Simulation summary

1. tetragonal AgAlSnSe4 (space group #82), (110) surface: r²SCAN surface formation energy 0.6 J m-2
2. rhombohedral Zr3TaN4 (space group #166): r²SCAN shear modulus of elasticity 161 GPa, elastic modulus 406 GPa
3. orthorhombic Ti2Ni3Cu3 (space group #25): revTPSS net magnetization 0.0 μB per atom
4. tetragonal Sc3TaRu4 (space group #139): r²SCAN E_form -0.7 eV/atom
5. tetragonal MgV4O9 (space group #85): r2SCAN+U E_form -2.5 eV/atom
6. monoclinic CaLaMgTaO6 (space group #7): r2SCAN+rVV10 shear modulus of elasticity 86 GPa, elastic modulus 218 GPa
7. tetragonal ordered Cd0.25Zn0.75S (space group #121): HSE net magnetization 0.0 μB per atom
8. orthorhombic Mg6PtAg5 (space group #65): r²SCAN density 6.94 g/cc, E_compound − E_competing phases 3 meV atom⁻¹, E_coh 2.86 eV/atom, density of states at the Fermi level 0.30 per eV per atom
9. La2Co2Te (space group P63/mmc): r²SCAN density 6.77 g/cc, E_compound − E_competing phases 60 meV atom⁻¹, E_coh 4.62 eV/atom, density of states at the Fermi level 0.40 per eV per atom
10. Zr4NbGa3 (space group I4/mcm), (001) surface: r²SCAN work function 3.8 eV
11. hexagonal Er2CoGa3 (space group #194), (11-21) surface: r²SCAN work function 3.6 eV
12. monoclinic Ag2HgSiSeS3 (space group #8), substitutional Bi impurity at the S site (BiS): the study of a defect (r2SCAN, against HSE06's band edges) defect formation energy at mid-gap under the most favorable growth conditions 1.76 eV, E_form (lowest-energy defect site, midgap E_F, growth conditions favouring the defect) 1.75 eV
13. tetragonal CaScBi (space group #129): r2SCAN+rVV10 K_0 47 GPa
14. tetragonal YCoSi (space group #129): r²SCAN K_0 96 GPa
15. Zn2TiO4 (space group P4322), (110) surface: r2SCAN+rVV10 surface formation energy 1.3 J m-2
16. ε-Cu3Sn (space group #59), (001) surface: BEEF-vdW, on RPBE's structures BEEF-vdW sulfur adsorption energy E_ads -0.98 eV